crystal; space group; functional; remark; volume [Å³/atom]
Ba2VSe4; P21/m; PBEsol; -; 29
BaInGe; P3m1; r2SCAN; -; 32
InGa4P2N2Sb; Imm2; PET-OMat-S (machine-learned potential); -; 19
TiCu3Ag5; Imm2; PBEsol; -; 15
Ta2TiO6; Cm; r2SCAN; -; 11
HfZrMoO6; P1; PBEsol; -; 11
Ta8Ag; I4/mmm; r2SCAN; -; 18
Rb2MgMnF6; P4/mmm; PBEsol+U; not the ground state; 14